Simulation summary

Calculations on HgSb₂ in P3̄m1, no. 164 with r2SCAN+rVV10 yield an atomic volume of 29 A^3/atom.

With r2SCAN+U, we obtain for Mn3SiO4F2 in Pnma a fluorine 2p occupation number per atom of 5.7 and an occupied F 2p band center relative to the valence band maximum of -5.05 eV.

With r2SCAN+rVV10 shifted to the HSE06 gap, we obtain for Cs₂NpBr₂Cl₄ in I4/mmm, no. 139 a direct optical absorption onset E_onset at 1 μm⁻¹ of 3.62 eV, a calculated E_onset − Eg of 0.18 eV, a direct optical absorption onset E_onset at 10 μm⁻¹ of 5.00 eV, a direct optical absorption coefficient α at λ = 589 nm of 0.00 per μm and an ideal solar cell efficiency η (thickness L = 0.5 μm, direct absorption) of 0.6 %.

With r2SCAN+rVV10, we obtain for La2AuAs in Cmcm a reflectivity at 450 nm of 35 %, a reflectivity at 550 nm of 35 %, a reflectivity at 633 nm of 31 % and a reflectivity at 650 nm of 32 %.

Calculations on Y3AgGa2 in P-3m1 with DFT (r2SCAN) yield a nearest-neighbour bond length d(Y–Ga) of 3.04 Å and a nearest-neighbour bond length d(Y–Ag) of 3.06 Å.

With r2SCAN+rVV10, we obtain for C₁₉H₂₅NO₈ in P1, no. 1 a CBM effective mass of 3.00 m₀.

With DFT (r2SCAN), we obtain for AcRuAsH in P4/nmm an As-site Vzz of -1.81 ×10²¹ V/m², an EFG asymmetry parameter η at the As site of 0.00, a magnitude of CQ(As) of 13.6 MHz, a frequency of the uppermost As NQR line of 6.79 MHz and a H-site Vzz of -0.03 ×10²¹ V/m².

Calculations on La₂Pt₃ in Immm, no. 71 with DFT (r2SCAN) yield a mean imaginary part of the interband dielectric function from 800 to 2500 nm of 21.

With r2SCAN+rVV10, we obtain for TlHg2Cl4 in P1 a thallium 6s occupation number per atom of 1.9, an occupied Tl 6s band center relative to the valence band maximum of -3.28 eV, a thallium 6p occupation number per atom of 0.8, a mercury 5d occupation number per atom of 9.9, an occupied Hg 5d band center relative to the valence band maximum of -5.70 eV and a chlorine 3p occupation number per atom of 5.6.

With DFT (r2SCAN), we obtain for CrFe4Co in P4/mmm an average Bader volume of Cr of 11.2 Å3, an average Bader volume of Fe of 11.7 Å3 and an average Bader volume of Co of 11.9 Å3.

Calculations on WIr₂Zn₂ in Cmmm, no. 65 with DFT (r2SCAN) yield a calculated band gap of 0.0 eV.

Calculations on CaBiAuSe₃ in P2₁/m, no. 11 with r2SCAN+rVV10 yield a formation enthalpy of -0.9 eV per atom.

Calculations on Tl2ReO2F4 in C2/m with r2SCAN+rVV10 yield an atomic volume of 16 A^3/atom.

Calculations on Fe₂(O₂)F₅ in Imma, no. 74 with r2SCAN+U yield a stiffness matrix element C11 of 150 GPa, a stiffness matrix element C12 of 59.4 GPa, a stiffness matrix element C13 of 13.8 GPa, a stiffness matrix element C22 of 135 GPa, a stiffness matrix element C23 of 21.9 GPa and a stiffness matrix element C33 of 17.1 GPa.

With DFT (r2SCAN), we obtain for Cr₂Ni₉Ga in P4/mmm, no. 123 an atomic volume of 11 A^3/atom.

Calculations on Sc₆Ir₅Ge in Immm, no. 71 with DFT (r2SCAN) yield a real part ε1 of the complex permittivity for 633 nm light of -7.1 and an Im(ε) at 633 nm of 11.

Calculations on Ti₂Fe₂RhIrGa₂ in P4̄m2, no. 115 with DFT (r2SCAN) yield a magnetic moment of 0.0 μB/atom.

Calculations on SrCaAgGa in F4̄3m, no. 216 with DFT (r2SCAN) yield an average Bader volume of Sr of 20.1 Å3, an average Bader volume of Ca of 15.9 Å3, an average Bader volume of Ag of 35.1 Å3 and an average Bader volume of Ga of 37.3 Å3.

With hybrid DFT (HSE06), we obtain for Fe2SbS3 in Pm a calculated band gap of 0.0 eV.

With DFT (r2SCAN), we obtain for ordered RhGa₀.₅Al₀.₅ in P4/mmm, no. 123 a real part ε1 of the complex permittivity for 633 nm light of 2.6 and an Im(ε) at 633 nm of 14.

Calculations on WMo₃Te₂Se₂S₄ in P3m1, no. 156 with r2SCAN+rVV10 yield a formation enthalpy of -0.7 eV per atom.

When CaSO4 (anhydrite, Cmcm) is measured, the bulk modulus is 56.1 GPa (isotropic polycrystal average). Calculations on soluble anhydrite (CaSO₄) in P6₂22, no. 180 with DFT (r2SCAN) yield a band gap pressure coefficient of 62.2 meV/GPa, a calculated volumetric deformation potential of the energy gap of -4.07 eV, a calculated slope of the minimum direct gap vs. ln(V/V0) of -4.07 eV and a B of 65.5 GPa.

With r2SCAN+rVV10, we obtain for KCeGaS₄ in P2₁/m, no. 11 an electron DOS mass mde of 24 m₀, a 300 K effective density of conduction-band states NC of 3e+21 cm^-3, an energy separation to the next conduction band of 0.00 eV, a hole mass of 0.61 m₀, a valence band DOS mass of 1.0 m₀ and a valence-band effective DOS at 300 K of 2.6e+19 cm^-3.

Calculations on Tm5S7 in C2/m with DFT (r2SCAN) yield a stiffness matrix element C44 of 28.6 GPa, a stiffness matrix element C55 of 45.2 GPa, a stiffness matrix element C66 of 64.2 GPa, a stiffness matrix element C15 of -6.9 GPa, a stiffness matrix element C25 of -2.2 GPa and a stiffness matrix element C35 of 1.6 GPa.